Simulation summary

compound, symmetry, case, theory, remark, result
dissociation of adsorbed CH3CN into adsorbed CH2CN and H on Co(0001), -, -, harmonic transition-state theory on RPBE//rev-vdW-DF2, -, "log10 kf(200 °C) in s⁻¹ 2.9; log10 kf(300 °C) in s⁻¹ 4.6; log10 kf(400 °C) in s⁻¹ 5.9; log10 of the reverse rate constant in s⁻¹ at 300 °C, per site at unit coverages 8.4; log10 of the reaction probability per gas-surface collision at 300 °C -6.4"
gaseous CoCp(N2)⁻, -, "doublet, anion of: (cyclopentadienyl)(dinitrogen)cobalt", ωB97X-D3(BJ), -, Co Hirshfeld charge -0.04 e; Hirshfeld fragment charge of Cp -0.53 e; Hirshfeld charge on the dinitrogen ligand -0.43 e; integrated spin density on the Co atom (Hirshfeld partitioning) 1.49; Hirshfeld spin population on the Cp ligand 0.04; Hirshfeld spin population on the dinitrogen ligand -0.53
one Ru atom on free-standing monolayer 1H-MoSe2 with one Mo vacancy, -, -, r2SCAN+rVV10, "not checked against measurements; the atom falls into the opening, which then holds it; a hop in from further out wasn't calculated; leaving the opening costs more", through-sheet diffusion barrier from where the atom lands 0.00 eV
gas-phase reaction Ti(NHMe)(OMe)3 → TiH(OMe)3 + HN=CH2, -, -, CCSD(T)//PBE0-D3(BJ), not checked against measurements; the saddle lies below the separated products, one-step enthalpy of the transition state relative to the reactants at 298 K 183.8 kJ mol⁻¹
pristine iridium (111) substrate, -, "surface Ir atom (bonded to 9 Ir, and to F of the adsorbate; level with the adsorbate-free surface's top heavy atom) beside reacted SF4 (split into F3S (on Ir) and F (on Ir)), surface coverage 0.98 nm⁻²", r2SCAN+rVV10, other products may be lower, min. Ir-Ir bond distance 2.68 Å; Ir-Ir bond length (max) 2.74 Å; iridium–fluorine bond distance to the adsorbate 1.94 Å
"Pr-doped, O-deficient tetragonal HfO2 (P42/nmc) with Pr on 12.5% of cation sites and compensating vacancies on 3.12% of O sites", -, "fully relaxed Hf28Pr4O62 supercell, one special quasi-random structure", DFT (LDA), "the same calculation in r2SCAN+rVV10 missed its lab check; the cell is held, and may deform if free", mean static relative permittivity at constant strain 37.4; smallest principal component of the clamped static dielectric tensor 25.3; middle principal static relative permittivity at fixed strain 33.1; highest principal component of the static clamped-strain permittivity 53.8
zinc oxide (ZnO), P6_3mc, "1/3[1-100](0001) slip, glide set, free-electron concentration of 10×10²⁰ cm⁻³", DFT (r2SCAN), not checked against measurements, "γus (normal relaxation only) 1004 mJ/m²; normalized displacement at the GSFE curve maximum, with atoms relaxed only normal to the fault plane 0.5; peak restoring shear stress from the GSFE curve, normal-only relaxation 17.68 GPa; generalised stacking fault energy at complete slip, with relaxation restricted to the normal direction 58.2 mJ/m²"
amorphous In-Zn oxide (In:Zn = 1:3), -, "O atom (bonded to 4 Zn at 1.91 to 2.05 Å), defect-free, quenched sample 1", LAK on r2SCAN geometries, such values missed their lab check; a learned potential made the glass, ¹⁷O C_Q -2.30 MHz
gas-phase dissociation Ir(O2CH)2⁺ → Ir(O2CH) + O2CH⁺ (rearranged), -, -, ωB97M-V//ωB97X-D3(BJ), not checked against measurements; a ground state's spin is unsure, dissociation energy at 0 K 3.77 eV
the gas-phase ion-pair formation e⁻ + SiH2=NH → SiH2⁺ + NH⁻ + e⁻, -, parent molecule: silanimine, r2SCAN-D4//ωB97X-D3(BJ), not checked against measurements, thermochemical threshold Eth(0 K) 13.28 eV
aqueous reaction C2H10O3Si3 (SMILES C[Si]1(C)O[SiH2]O[SiH2]O1) + HF → SiF(CH3)2(OSiH2OSiH2OH), -, "1 mol dm⁻³ in pure water, undissociated forms, no explicit solvent", LC-ωPBE-D3(BJ)/SMD//B3LYP-D4, checked against only a few measurements; the continuum hydrates HF too weakly, ΔG at 25 °C -19.4 kJ mol⁻¹
4H-silicon carbide, -, "O_i-F_i associate, 4H polytype, charge +1, Cs symmetry, local vibrational mode: the only one, mainly a stretch of C-O", DFT (r2SCAN), -, Δω_harm (¹⁶O → ¹⁸O at the defect O) -27.9 cm-1; change in harmonic vibrational frequency when carbon-13 replaces one carbon-12 atom 1.39 Å from the defect's oxygen -23.2 cm-1